Relaxed structures from a DFT study of interstitial O near the interface of amorphous HfO2 on amorphous In3GaZn2O8

They can include metastable forms and reference structures, such as a clean host or a free molecule. Learned potentials proposed many of the starting structures, and made any amorphous part.

A periodic cell (Ga20Hf80In60O321Zn40, charge -1, net moment 1 μB), relaxed in HSE06:
521
Lattice="11 11 0 -11 11 0 0 0 26.6804" pbc="T T T"
O 7.914 11.95 0.031
O -3.073 11.965 0.03
O 5.134 14.403 0.08
O 4.491 5.394 0.213
In 1.79 9.069 0.238
In -9.27 9.366 0.238
O 4.347 16.948 0.328
O 3.601 8.129 0.618
O -5.906 11.011 0.584
O 4.001 11.136 0.608
Ga 0.774 4.001 0.745
O -7.543 8.375 0.726
Ga 0.802 15.154 0.765
O -0.507 5.326 0.911
In -1.353 1.699 0.986
In -1.382 12.896 0.966
O -0.506 16.539 0.963
O 0.473 7.7 1.125
O 6.568 9.7 1.093
Zn 4.703 12.844 1.112
O 0.28 18.89 1.064
Zn -5.874 12.869 1.191
O -3.958 5.377 1.438
Zn -4.033 7.473 1.47
O -3.475 9.638 1.495
O -3.96 16.403 1.48
O -2.068 7.341 1.599
Zn 6.872 7.518 1.7
In -1.304 9.396 1.78
O 0.83 10.168 1.832
O 0.549 2.546 1.935
O 1.977 4.989 1.903
In 3.744 6.377 1.944
O -10.215 10.294 1.935
In -9.019 12.002 1.948
In -1.178 20.357 1.867
In -6.147 9.551 1.993
In 4.63 9.571 2.024
Zn 7.1 11.43 1.994
O 0.558 13.693 1.959
Zn 5.744 15.092 2.029
O 1.941 16.136 1.951
In 3.636 17.608 2.12
Zn -3.72 11.411 2.242
Ga 0.671 17.515 2.336
O -2.315 18.6 2.34
In -2.117 5.223 2.357
Ga 0.788 6.37 2.397
In 1.701 11.975 2.424
O 6.264 13.222 2.442
In -2.099 16.323 2.369
O 9.067 11.242 2.454
O -1.674 11.413 2.497
O -7.389 13.189 2.488
O -4.505 13.318 2.509
Zn -4.952 15.167 2.543
O 3.402 13.171 2.601
O -1.898 3.136 2.793
O 5.251 7.636 2.806
O -5.622 7.674 2.774
O -1.867 14.248 2.772
O -7.842 10.461 2.989
O 2.217 7.272 3.177
O 3.054 10.399 3.213
O 2.046 18.438 3.199
Zn 3.026 3.834 3.317
Zn 3.009 14.925 3.308
O 4.628 16.059 3.332
O 4.62 5.022 3.443
O 5.764 10.72 3.502
O -0.464 5.901 3.647
O -5.176 10.754 3.551
O -0.459 16.892 3.678
In 1.543 9.086 3.754
In 1.573 20.324 3.761
O -0.677 9.082 3.884
Zn -6.738 11.871 3.903
Zn 4.285 11.919 3.905
Zn 7.562 13.394 3.891
In -0.049 3.356 4.027
Zn -3.197 13.424 4
In -0.034 14.56 4.002
O -0.624 20.171 3.991
O 0.598 1.298 4.342
O -3.058 5.635 4.259
O 0.652 12.326 4.309
O -3.15 16.59 4.26
In -1.05 11.107 4.541
In 9.869 11.152 4.53
In -1.875 18.447 4.537
In -5.218 6.537 4.606
In -1.756 7.367 4.639
In 5.672 6.577 4.706
O 1.816 4 4.762
O -3.714 8.093 4.828
O 1.843 15.006 4.813
O 7.942 11.691 4.947
O 7.157 8.077 4.965
O -2.969 11.672 4.962
In -4.365 9.922 5.314
In 6.572 9.955 5.307
O -7.565 12.314 5.533
O 3.473 12.349 5.557
O 3.806 17.91 5.636
O -1.21 3.681 5.68
O 3.783 6.865 5.741
O -3.957 14.07 5.695
O 7.029 14.092 5.661
O -1.23 14.658 5.661
O 1.801 9.14 5.799
O -9.15 9.324 5.808
Ga -2.918 4.631 5.853
Ga -2.953 15.649 5.867
In 2.562 5.219 6.262
O -4.703 5.511 6.33
O -6.265 9.705 6.315
O 4.693 9.7 6.344
In -9.512 12.072 6.273
In 1.528 12.182 6.268
In 2.59 16.29 6.254
O -4.74 16.473 6.368
O -1.133 7.895 6.538
Ga -7.645 8.457 6.531
O -0.312 11.023 6.523
O 10.589 11.013 6.538
O -1.17 18.873 6.47
Ga 3.335 8.432 6.583
Ga -6.769 11.387 6.929
In 7.6 12.431 6.944
Zn -5.522 14.569 6.895
Zn 5.484 14.586 6.863
Zn 0.225 20.133 6.92
Zn 0.28 9.137 6.999
Ga 4.232 11.392 6.954
In -3.396 12.41 6.965
O -3.564 10.342 7.201
O 7.39 10.368 7.198
O -5.453 12.549 7.409
O 5.546 12.568 7.417
O 3.793 4.207 7.525
O -2.229 5.281 7.475
O 0.984 5.492 7.516
O 3.825 15.264 7.502
O -2.24 16.272 7.48
O 0.994 16.506 7.498
In -0.452 3.943 7.69
In -0.452 14.965 7.668
O 0.823 2.218 7.93
Ga -1.868 7.014 7.935
O -8.286 11.265 7.931
O 2.693 11.271 7.922
O 0.835 13.257 7.932
Ga -1.89 18.024 7.89
O -1.952 2.293 8.081
O -1.927 13.276 8.072
Zn -4.628 6.028 8.159
Zn -4.648 17.026 8.178
O 2.847 8.075 8.328
O 2.85 19.071 8.263
In -0.701 11.555 8.569
In 10.27 11.55 8.572
O -3.475 7.537 8.736
O 7.512 7.541 8.723
O -4.688 15.049 8.823
O 6.327 15.065 8.803
O 0.442 20.723 8.826
O 0.461 9.736 8.876
Zn 1.454 6.699 9.005
Zn 1.458 17.714 8.983
In -3.98 9.637 9.084
In 7.004 9.641 9.072
O -0.632 18.003 9.25
O -0.615 7 9.292
Zn -5.585 12.299 9.425
Zn 5.417 12.314 9.429
Zn -8.883 12.899 9.361
Zn 2.113 12.924 9.374
In -8.426 9.75 9.52
In 2.602 9.778 9.542
In 4.307 15.448 9.544
In 4.292 4.436 9.565
O -5.986 10.367 9.568
O 4.99 10.384 9.576
O -1.974 10.018 9.735
O 9.008 10.027 9.725
O -3.715 12.233 9.721
O 7.276 12.246 9.749
In -2.988 14.336 9.742
In -2.995 3.339 9.762
O -0.979 4.212 9.804
O -5.725 6.392 9.832
O 5.257 6.389 9.83
O -0.976 15.207 9.784
O -7.027 13.423 9.896
O 3.973 13.441 9.89
O 2.66 16.639 10.236
Ga -0.533 19.775 10.228
O 2.646 5.629 10.259
Ga -0.516 8.774 10.27
O -0.594 1.177 10.521
O -0.579 12.173 10.52
O 1.3 7.999 10.728
O -8.704 11.411 10.743
Ga -1.218 16.884 10.745
O 1.294 19.016 10.674
Ga -1.212 5.88 10.787
O 2.303 11.432 10.752
In -4.001 7.03 10.986
In 6.99 7.035 10.981
In 3.759 7.172 11.105
O 6.62 9.051 11.14
O -3.004 16.247 11.144
In 3.786 18.153 11.129
O 1.639 2.939 11.19
O -3.002 5.242 11.176
O -4.366 9.044 11.154
In -2.485 11.559 11.244
O 1.638 13.944 11.171
O -1.851 7.637 11.337
In 8.508 11.558 11.258
O -1.854 18.64 11.304
O -7.443 9.116 11.524
O 3.554 9.13 11.547
Ga -5.849 10.099 11.529
Ga 5.149 10.113 11.543
In -0.399 3.005 11.589
In -0.396 14.006 11.584
O -2.493 2.683 11.782
Zn -10.262 11.363 11.846
O -2.49 13.683 11.759
Zn 0.745 11.355 11.853
In -7.444 12.895 11.922
In 3.554 12.902 11.925
O 4.036 4.048 12.102
In 2.022 4.76 12.116
O -0.211 9.662 12.092
O 4.044 15.046 12.103
In 2.029 15.763 12.081
O -0.134 16.217 12.133
O -0.219 20.666 12.057
O -0.136 5.211 12.175
O -5.584 11.85 12.216
O 5.414 11.871 12.22
O 5.383 6.744 12.53
O -5.591 6.729 12.555
In 1.315 19.311 12.745
In 1.313 8.296 12.797
Zn -2.953 4.187 12.922
Zn -2.958 15.198 12.882
O -2.943 10.678 13.018
O 8.042 10.665 13.023
In -1.888 8.774 13.094
O 2.59 17.575 13.122
In -1.885 19.773 13.065
O -0.172 1.499 13.163
O 2.584 6.569 13.184
O -0.175 12.491 13.156
Ga 4.959 5.093 13.26
Ga 4.977 16.07 13.271
O -8.369 12.003 13.565
O 2.622 11.989 13.564
O -5.786 9.827 13.668
O 5.204 9.849 13.67
O -4.613 15.096 13.768
O 6.392 15.077 13.816
O -0.301 18.474 13.829
O -0.311 7.471 13.868
O 1.222 14.896 13.905
O 1.231 3.919 13.959
Zn -5.134 8.02 14.009
Zn 5.867 8.039 13.969
O -3.271 7.74 14.132
O -3.277 18.696 14.053
Hf -4.623 11.381 14.208
Hf 6.355 11.419 14.209
Zn -7.61 10.363 14.317
Zn 3.375 10.351 14.341
Hf -0.032 16.556 14.325
O -1.798 4.571 14.43
Hf -0.03 5.562 14.383
O -1.797 15.561 14.39
O -8.746 8.773 14.578
Hf 1.203 2.013 14.687
O 2.234 8.752 14.658
Zn -1.196 11.717 14.702
Zn 9.806 11.724 14.724
Hf 1.2 13.016 14.682
O 4.328 5.294 15.004
O 4.318 16.293 14.999
O -5.759 12.908 15.079
O 5.208 12.928 15.107
Hf 3.135 6.983 15.348
Hf 3.117 17.995 15.299
O -10.481 10.947 15.376
O 0.506 10.94 15.396
O -2.903 11.417 15.391
O 8.072 11.486 15.371
Zn -2.708 6.729 15.611
Zn -2.704 17.718 15.552
O -0.535 2.435 15.681
O -6.115 7.962 15.705
O 4.891 7.975 15.662
O -0.543 13.427 15.659
Hf -5.142 14.887 15.745
O 1.49 16.854 15.743
O 1.485 5.907 15.833
Hf 5.813 14.906 15.794
O -5.114 10.749 16.187
O 5.871 10.773 16.184
O -8.504 13.381 16.215
O 2.468 13.363 16.23
O -0.983 16.944 16.209
O -0.995 5.946 16.26
O -7.842 10.702 16.281
O 3.129 10.71 16.295
O -4.061 5.463 16.407
O -3.485 13.794 16.361
O 7.479 13.82 16.403
Hf -1.724 14.861 16.42
O -4.02 16.438 16.371
Hf -1.738 3.854 16.453
Hf -9.599 9.716 16.66
Hf 1.38 9.736 16.693
Hf -6.63 12.212 16.83
Hf 4.346 12.211 16.858
O 7.642 7.948 17.02
O -3.349 7.945 17.103
O 2.389 18.801 17.113
Hf -5.185 8.936 17.225
Hf 5.816 8.933 17.192
O 2.497 7.83 17.277
Hf -3.183 11.911 17.314
Hf 7.782 11.924 17.312
O -6.272 14.396 17.322
O -0.207 19.293 17.327
O -0.198 8.286 17.409
O 4.646 14.388 17.354
O 0.137 4.127 17.603
O 9.473 10.706 17.625
O 0.163 15.12 17.577
Hf 0.67 17.423 17.561
Hf 0.642 6.408 17.66
O -1.504 10.679 17.694
Hf 2.017 3.324 17.889
Hf 2.043 14.32 17.906
O -1.751 2.092 18.234
O -2.357 4.665 18.232
O -1.731 13.084 18.237
O -2.339 15.662 18.201
O -5.02 12.27 18.306
O 5.949 12.279 18.341
Hf -3.902 17.029 18.334
Hf -1.941 19.82 18.298
Hf -3.909 6.02 18.375
O 5.327 7.389 18.418
Hf -1.942 8.809 18.393
O -9.669 10.673 18.441
O -5.654 7.414 18.491
O 4.504 9.894 18.527
O 7.226 10.027 18.498
O 1.308 10.683 18.481
O -6.462 9.913 18.577
O -3.75 10.035 18.554
O 2.189 5.182 18.695
O -7.6 12.918 18.65
O 3.369 12.887 18.698
O 2.221 16.198 18.67
O 0.915 2.136 19.078
O 0.906 13.151 19.123
Hf -0.487 0.57 19.186
Hf -0.489 11.577 19.243
O 5.982 15.793 19.322
Hf -0.945 3.677 19.45
Hf 3.618 8.143 19.383
Hf -5.714 13.993 19.411
Hf -0.92 14.698 19.413
O -4.971 15.815 19.355
O -2.611 18.193 19.432
O -0.306 5.879 19.523
O -2.644 7.183 19.538
Hf 5.24 13.99 19.489
O -0.25 16.951 19.454
Hf -7.233 8.202 19.58
O 1.521 7.72 19.778
O 1.665 18.782 19.765
O -0.895 20.492 19.899
O -0.959 9.488 20.043
Hf 5.9 10.696 20.022
Hf -8.458 11.689 20.043
Hf -5.019 10.74 20.084
Hf 2.513 11.681 20.117
O -4.141 13.411 20.492
Hf 1.56 5.769 20.64
O 3.655 6.539 20.6
O 6.827 13.45 20.551
Hf 1.599 16.827 20.583
O -1.142 1.928 20.687
O -6.449 12.046 20.707
O 4.527 12.04 20.748
O -1.157 12.976 20.7
O -2.242 15.526 20.728
O 3.721 17.521 20.698
O -2.28 4.477 20.767
O 2.738 9.713 20.759
O -8.22 9.788 20.817
O 5.099 9.018 20.911
O -10.311 11.222 20.93
O 0.504 3.977 21.014
O -5.884 9.076 20.993
O 0.661 11.202 21.005
O 0.514 15.062 20.98
O -6.667 14.668 21.099
Hf -1.62 17.372 21.084
Hf -1.673 6.327 21.163
Hf 0.744 9.083 21.242
O 4.35 14.7 21.233
Hf 0.754 20.134 21.173
O 7.377 10.653 21.309
O -3.607 10.63 21.449
O -8.673 12.936 21.662
O 2.303 12.965 21.719
O 0.18 18.055 21.833
O 0.137 6.946 21.913
Hf 0.352 2.105 22.049
Hf -3.509 14.507 21.976
Hf 7.465 14.493 22.045
O -2.933 18.639 21.963
Hf 0.316 13.217 22.066
Hf 4.488 5.481 22.152
O -2.835 7.649 22.158
Hf 4.411 16.511 22.33
O -4.574 5.253 22.405
O -4.487 16.258 22.405
O 2.309 5.567 22.508
O 2.274 16.626 22.513
Hf 3.95 9.093 22.606
Hf 8.211 9.514 22.602
Hf -6.828 13.178 22.604
O -0.759 20.636 22.584
Hf -7.074 9.262 22.716
Hf 4.123 13.16 22.707
Hf -2.645 9.583 22.757
O 2.006 8.517 22.852
O -0.634 9.44 22.883
O 2.001 19.624 22.856
O -1.957 16.47 23.046
O -2.151 5.325 23.104
O 4.145 11.039 23.121
O 4.564 7.227 23.235
O -6.723 11.163 23.176
O -4.778 13.331 23.221
O -2.198 2.568 23.334
O -6.194 7.476 23.314
O 6.145 13.329 23.319
O -2.133 13.713 23.311
O -6.826 15.078 23.615
O 0.527 0.616 23.689
O 0.435 11.857 23.655
O 4.05 15.052 23.729
O 0.36 3.187 23.795
Hf -3.689 6.626 23.804
Hf 1.365 6.771 23.82
O 0.405 14.374 23.793
Hf -3.389 17.751 23.819
Hf 1.393 17.88 23.76
O 6.828 8.784 23.993
O -3.596 8.655 24.306
O -2.259 10.938 24.343
O 8.476 10.853 24.305
O -1.773 19.12 24.384
O -7.919 12.93 24.451
Hf -1.308 4.141 24.56
O 3.122 12.84 24.615
Hf -1.34 15.275 24.6
Hf -0.579 21.108 24.61
Hf -3.463 12.696 24.687
O 4.024 9.086 24.799
Hf -0.216 10.269 24.789
Hf 7.449 12.701 24.763
O -0.048 5.774 24.909
O -7.178 9.386 24.913
O -4.775 11.125 24.933
O 0.062 16.918 24.904
O -4.941 17.015 24.945
O -5.243 5.872 24.986
O 2.871 17.377 25.004
O 2.811 6.189 25.1
Hf 1.082 1.796 25.238
O 0.552 8.262 25.222
Hf 3.895 11.044 25.214
Hf 1.078 13.046 25.189
O 0.676 19.575 25.245
O 5.969 11.269 25.26
Hf -6.76 11.379 25.332
Hf 4.507 7.223 25.417
O -3.052 3.51 25.509
Hf 3.78 4.01 25.549
O -2.57 6.253 25.5
O 1.853 10.606 25.507
O -3.063 14.476 25.544
Hf -6.477 7.538 25.603
O -2.421 16.959 25.593
Hf 3.818 15.487 25.675
Hf 7.277 9.765 25.826
Hf -3.584 9.902 26.086
O -5.976 13.539 26.089
Hf -0.921 18.24 26.084
O -0.168 0.41 26.156
O -0.483 3.001 26.205
O -0.192 11.789 26.234
O -0.443 14.285 26.231
O 2.055 3.406 26.277
Zn -4.129 4.901 26.274
Hf -0.906 7.068 26.346
O -1.547 9.185 26.263
O 2.131 14.6 26.273
Zn -4.084 15.923 26.315
O 6.359 7.915 26.457
O 9.185 9.224 26.549
O -8.585 11.424 26.524
O -4.882 8.328 26.56
